DFT results

With r2SCAN+U+rVV10, we obtain for double perovskite Cs2NaFeCl6 (space group Fm-3m) a maximum phonon frequency of 307 cm⁻¹, an ω<sub>LO</sub>,max at Γ of 305 cm⁻¹, a ⟨ω<sub>ph</sub>⟩ of 138 cm⁻¹, a Θ<sub>D</sub> from the first moment of the phonon DOS of 265 K, a maximum phonon gap of 18 cm⁻¹ and a zero-point vibrational energy of 25.6 meV/atom.
Calculations on CoTiO3 (space group R-3) with r2SCAN+U yield a maximum phonon frequency of 753 cm⁻¹, an ω<sub>LO</sub>,max at Γ of 730 cm⁻¹, a ⟨ω<sub>ph</sub>⟩ of 368 cm⁻¹, a Θ<sub>D</sub> from the first moment of the phonon DOS of 706 K, a maximum phonon gap of 0 cm⁻¹ and a zero-point vibrational energy of 68.5 meV/atom.